First-principles data

Sr-Mg-In compound SrMgIn3 in I-4m2, No. 119, (100) face, film thickness 9.3 Å | WC | surface energy σ: 0.8 J/m²
WAg in Cmme, (100) surface, 9.4 Å film | LDA (remark: doubtful: it includes the strain energy of another functional's geometry) | surface energy σ: 2.3 J/m²